MgAgCl3 [P-31m], (10-10) surface, 22.7 Å film by hybrid DFT (HSE06) => electron affinity χ 3.69 eV
ZrSeHI [R3m], nanosheet, 2 layers thick by HLE16 (remark: doubtful) => electron affinity χ 4.21 eV
Tl2ZnSnSe4 [I-42m], (100) surface, 8.0 Å film by DFT (PBEsol) => electron affinity χ 4.81 eV
silicon ditelluride (SiTe2), nanosheet by hybrid DFT (HSE06) => electron affinity χ 3.44 eV